Computed values

WC (tungsten monocarbide) (P-6m2), H trapped at a vacancy of W, H next to 1 C by r²SCAN => nearest H–C separation 1.15 Å, distance from H to the nearest occupied ideal C lattice site 1.07 Å, off-centre distance of H from the nearest W vacancy site 1.2 Å
AbC AcB-stacked antiparallel bilayer ZrSe2, under a vertical pressure of 4 GPa, sites lettered from the bottom, anions in capitals by HSE06 on r²SCAN+rVV10 geometries (remark: not checked against measurements) => valence band edge E_v at the zone centre relative to the vacuum above the top surface -6.119 eV, layer-projected weight of the valence band maximum (VBM) on layer 1 from the bottom 64 %, layer-projected weight of the valence band maximum (VBM) on layer 2 from the bottom 36 %, M-valley conduction band edge E_c relative to the vacuum level on the upper side -4.967 eV, projected weight of the lowest-energy conduction band state on layer 1 from the bottom 22 %, projected weight of the lowest-energy conduction band state on layer 2 from the bottom 78 %
the gas-phase reaction SiH3OC(CF3)(CHC(CF3)(O)) → SiHOC(CF3)(CHC(CF3)(O)) + H2 by rev-vdW-DF2//PBE0-D3(BJ) (remark: not checked against measurements; a ground state's spin is unsure) => enthalpy of reaction at 298 K 91.2 kJ/mol
thermal ALD of NiAl on Al/Ni-terminated NiAl(110) from NiCp(NO), then Al(CH3CH(CH2)CH3)3, doses: 10 Pa for 2 s then 100 Pa for 10 s, with 5 s purges by a mean-field microkinetic model on r²SCAN+rVV10//rev-vdW-DF2 (worse than guessing on published processes) (remark: this model missed its lab check; the model has no sink for the precursor's carbon, so any that stays limits growth; no growth of NiAl, with solid C favoured; that may be false, as this functional puts deposition too far uphill) => net growth per cycle of aluminum at a deposition temperature of 100 °C 0.00 atoms/nm², net growth per cycle of nickel at a deposition temperature of 100 °C 0.00 atoms/nm², net growth per cycle of aluminum at a deposition temperature of 200 °C 0.00 atoms/nm², net growth per cycle of nickel at a deposition temperature of 200 °C 0.00 atoms/nm²
reaction Ir(MeCp)* → Ir(cyclo[C(CH2)CHCHCHCH])* + H* on Ir(211) by rev-vdW-DF2 (remark: this method missed its lab check) => barrier height from the adsorbed reactant to the transition state 0.59 eV
rutile MgF2 (P42/mnm), interstitial O by r²SCAN with HSE06 band edges (remark: a lower state may be missing; the guest may have taken a host atom's site; the host's gap may be too narrow) => charge-state transition level (−1/−2) referenced to the VBM 5.83 eV, charge-state transition level (−1/−2) under the CBM 3.63 eV
Al2O3 with an amorphous structure, reaction Al-O + NH3 → Al-NH2 + H-O of one molecule with one Al-O bond, at one 1.83 Å bond picked for a low transition state, with the attacked Al bonded to 5 O, and the leaving O to 3 Al at angles of 118° and 148° to the bond, before the molecule comes by r²SCAN+rVV10 (remark: a learned potential made the glass) => Bader effective charge of the Al being attacked 2.51 e, partial charge (Bader) on the leaving O -1.66 e
clean Ru(0001) surface, reaction [C4H9S]* + MoO2Cl2 → Cl* + [C4H9S]MoO2Cl* at a full inhibitor layer of butanethiol (bound by BuSH → C4H9S* + ½ H2; 5.7 per nm²), less one molecule per cell,, 1.57 nm² cell by optB88-vdW//r²SCAN+rVV10 (remark: not checked against measurements; the separated products may be too high) => net reaction energy with reactants and products at infinite separation 1.19 eV
gas-phase oxidative addition Rh(acac)(cod) + HI → RhH(acac)(cod)I, acac: acetylacetonate, cod: 1,5-cyclooctadiene by transition-state theory with Eckart tunneling on ωB97M-V//ωB97X-D3(BJ) (remark: this method missed its lab check on rates; may be far slower at low pressure) => log10 of the fraction of collisions leading to reaction at 100 °C (high-pressure limit) -6.9, log10 of the fraction of collisions leading to reaction at 200 °C (high-pressure limit) -6.5, log10 of the fraction of collisions leading to reaction at 300 °C (high-pressure limit) -6.2, log10 of the fraction of collisions leading to reaction at 400 °C (high-pressure limit) -5.9
the reaction CH3CHCHC* → CH2CHCHC* + H* on Ni(111) by optB88-vdW//rev-vdW-DF2 (remark: the same calculation in rev-vdW-DF2 missed its lab check) => barrier height from the adsorbed reactant to the transition state 0.53 eV
two-atom system of uncharged Nb and Tl in free space, lowest electronic state found, the interaction energy over the bare nuclei's repulsion by scalar-relativistic r²SCAN (remark: not checked against measurements; lacks spin-orbit coupling, which matters here) => V(r)/[Z₁Z₂e²/(4πε₀r)] at a separation of 1.1 Å 0.00419, V(r)/[Z₁Z₂e²/(4πε₀r)] at a separation of 1.2 Å 0.00302, V(r)/[Z₁Z₂e²/(4πε₀r)] at a separation of 1.3 Å 0.00220, V(r)/[Z₁Z₂e²/(4πε₀r)] at a separation of 1.4 Å 0.00160, V(r)/[Z₁Z₂e²/(4πε₀r)] at a separation of 1.5 Å 0.00116, V(r)/[Z₁Z₂e²/(4πε₀r)] at a separation of 1.6 Å 0.000829
glassy InGaZnO4, Zn atom (with a share of the trapped electrons; neighbours O at 1.97, 2.01 and 2.14 Å; nearest metal Ga at 2.49 Å; 1.62 Å from the defect) at an O vacancy holding one H (charge -1; as H on metal; the missing O was bonded to 2 Ga and 1 Zn; nearest metals Ga at 1.6 Å, Zn at 1.6 Å, Ga at 1.9 Å, Zn at 3.6 Å and Ga at 3.8 Å) by LAK ΔSCF on r²SCAN geometries (remark: not checked against measurements; a learned potential made the glass; metals trap two of the electrons, and in HSE06 such forms are almost never as stable as charge +1; includes a lasting rearrangement of the glass; without the cell's charged background, about 0.2 eV higher per unit of positive charge) => Zn 2p XPS binding energy shift vs. the mean over Zn atoms in the defect-free film 0.00 eV
RuSi (ruthenium monosilicide) (Pm-3m), substitutional Al impurity at the Ru site by RPBE + defect scattering theory (remark: not checked against measurements) => Δρ_0/c in the dilute limit 3.63 μΩ cm per at.%
HfZrO4 (hafnium zirconate) (P21), C in an interstitial position, an ordered alloy by DD-RSH-CAM (remark: a lower state may be missing; a charge may not be stable; this method missed its lab check) => charge-state transition level (−1/−2) referenced to the VBM 4.47 eV, charge-state transition level (−1/−2) under the CBM 2.27 eV
aqueous-phase reaction of Y(OH)2(OHf(OH)3)(H2O) with HCl to give HfCl(OH)3 and Y(OH)3(H2O), undissociated molecules at 1 mol/L in pure water, no explicit solvent by ωB97M-V/SMD//B3LYP-D4 (remark: checked against only a few measurements) => G(products) − G(reactants) at 25 °C -31.3 kJ/mol, electronic reaction energy -11.3 kJ/mol
splitting of TaO(OH)2-OTaO(OH)2 (model cluster for Ta2O5) at its Ta–O bond by the HF2⁻ anion together with the NH4⁺ cation in aqueous medium, 3 further explicit waters, etchant at 1 mol/L, its parts already together, a path on which the metal first binds the new group by r²SCAN-D4/SMD//B3LYP-D4 (remark: this method missed its lab check; rough, as its top isn't a saddle; the metal has fewer neighbors than in many solids, so may react far more easily than its film; the metal may hold too few waters; ωB97M-V's barriers on metals are below measured ones; forms with a further bridge, which can be much lower, were left out) => Δ‡G at 25 °C (greatest increase from the reactants or any preceding local minimum) 67.6 kJ/mol, log10 of the per-bond transition state theory rate in s⁻¹ at 25 °C with 1 M preformed etchant complex 1.0
diamond cubic Si (Fd-3m), S on Si's site next to Sb on Si's site, charge 0, C3v symmetry by RPBE at r²SCAN's lattice => S–Si separation averaged over 3 neighbours of the defect's sulfur atom (64-site supercell) 2.329 Å
substitutional V at the W site in freestanding monolayer 2H-WS2 under 2% biaxial tensile strain by HSE06 (remark: a hybrid suits the metal reservoir poorly; a lower bound, as the guest's own compounds aren't counted; not checked against measurements) => E^f(q = 0) at the W-rich limit, V chemical potential set by bulk bcc V -0.09 eV, E^f(q = 0) at the S-rich limit, V chemical potential set by bulk bcc V -2.79 eV
SiH3 adsorbed on the (110) facet of Mo5Si3 with Si as the terminating layer by RPBE//rev-vdW-DF2 (remark: the same calculation in rev-vdW-DF2 missed its lab check) => formation energy ΔE_f with respect to gaseous SiH4 and H2 -0.81 eV
amorphous SiBCN containing 8 atomic percent hydrogen (modeled as Si28B24N54C8H10), one CO molecule, at one cell's lowest site, centred 3.14 Å from the nearest atom of the undisturbed glass, closest contact O to H 2.79 Å, at rest by r²SCAN+rVV10 (remark: the glass is a bond-switching model; for the intact gas, which may also react with the glass) => QTAIM charge of the molecule -0.04 e, bond length r of the molecule 1.139 Å, largest single-atom displacement of the glass network 0.07 Å, E_strain (glass) 0.00 eV
the gas-phase dissociative electron attachment e⁻ + CoCl2Br → CoCl2⁻ + Br by PBE0-D3(BJ)//ωB97X-D3(BJ) (remark: not checked against measurements) => thermochemical threshold at 0 K -1.00 eV
Ru2Al3 (I4/mmm), N in an interstitial position, most stable site, N next to 2 Al and 4 Ru, N taken from NH3 with release of H2 by r²SCAN+rVV10 on rescaled r²SCAN geometries (remark: not checked against measurements) => heat of solution without zero-point correction 1.25 eV, heat of solution with the ZPE correction calculated in r2SCAN 0.84 eV
BaAg5 (P6/mmm) by RPBE + Boltzmann transport (remark: the same calculation in r2SCAN missed its lab check) => phonon-limited electrical resistivity along a at 373 K 43.4 micro-ohm cm, c-axis phonon-limited resistivity at 373 K 14.1 micro-ohm cm, phonon-limited electrical resistivity at 373 K, averaged over directions 25.6 micro-ohm cm
CH3OH* + Cl* → CH3O* + HCl* on Rh(111) (6.0 Cl/nm² precoverage), 1.01 nm² cell by rev-vdW-DF2 (remark: not checked against measurements) => ΔE_rxn (species adsorbed separately) 1.11 eV
amorphous Si3N4 with surface densities of 4.3 NH2 and 4.3 NH per nm², tetrakis(tert-butoxo)hafnium adsorbed on a full inhibitor layer of acetylacetone (enol) (bound by Hacac + NH2* → C5H7O2* + NH3; 3.4 per nm²), 1.16 nm² cell by r²SCAN+rVV10 (remark: crowded by its periodic images; one patch of a glass that a learned potential made; the slab has a lower form) => nearest-neighbor distance from the molecule's Hf to inhibitor H 3.33 Å, h(Hf) of the precursor above the uppermost heavy atom of the unperturbed layer 3.1 Å, net Bader charge of the adsorbed molecule 0.01 e
SiH + SiH3⁺ product channel in the gas-phase dissociation of SiH3SiH⁺ by ωB97M-V//ωB97X-D3(BJ) (remark: not checked against measurements) => E_diss at 0 K 2.40 eV
nitrogen vacancy in a stack of (001)-oriented monoclinic HfO2 between two TiN(111) electrodes, 1.1 Å inside the electrode from interface 1, at a site bonded to 6 Ti, 6.3×10¹³ per cm² by HSE06 (remark: one site in one model; far spins add noise; not checked against measurements) => defect formation energy for electrons exchanged with the electrode Fermi level, with respect to N2 molecules 3.37 eV
α-cristobalite SiO2(101) with 4.9 single silanols per nm², reaction O-SiH(NMe2)2* + O3 → O-SiH(NMe2)(NMeCH2-OOOH)* (oxidant's insertion; following O-H* + SiH(NMe2)3 → O-SiH(NMe2)2* + HNMe2; the grafted Si is bonded to one O of the surface), 1.63 nm² cell by ωB97M-V//r²SCAN+rVV10 (remark: not checked against measurements; a higher saddle may lie on the way; one determinant describes ozone poorly; the saddle covers only a later part of the step; the saddle may be that of another motion) => activation energy from the start of the reaction path -0.07 eV, transition state energy with respect to the isolated reactants -1.66 eV, reverse activation barrier E_a(rev) 0.95 eV, energetic span of the reaction path (largest rise from any state to a later one) 0.00 eV
aqueous cleavage of the B-O bond of [B(OH)F2-OSiH3]⁻ (a cluster model of borosilicate glass) by water, 3 further explicit waters, in pure water, dissociative path by r²SCAN-D4/SMD//B3LYP-D4 (remark: this method missed its lab check; no saddle was found, so a constrained structure stands in for it) => Gibbs energy of the first transition state relative to the separated reactants (B-O breaks, 25 °C) 90.6 kJ/mol
4H-SiC(0001):OH (all top Si atoms singly terminated), C atom (bonded to 3 H and O; one of 4 alike) of intact adsorbed Hf(OMe)4, coverage 1.02 per nm² by HSE06 ΔSCF on r²SCAN+rVV10 geometries (remark: its lab check passed, but had no case like this; an idealized termination) => C 1s core-level binding energy (CLBE, from the surface's pre-adsorption vacuum level, aligned to one measured peak) 290.58 eV, C 1s binding energy shift relative to the substrate peak 2.72 eV
w-AlN with 6.25% Hf and 2.08% compensating vacancies on the cation sublattice, stress-free, one quasi-random Al44Hf3N48 cell by HSE06 => c-axis longitudinal speed of sound under open-circuit conditions 9.58 km s⁻¹
aqueous-phase reaction of OH⁻ with Si(OSiH3)3-Cl (a cluster representing SiO2 with residual chlorine) that breaks the Si–Cl bond, 3 further explicit waters, etchant at 1 mol/L, direct path with no adduct by ωB97M-V/C-PCM//B3LYP-D4 (remark: this method missed its lab check; the change with temperature is unreliable) => log10 k (Eyring, per bond, k in s⁻¹, 80 °C, 1 M etchant) 4.2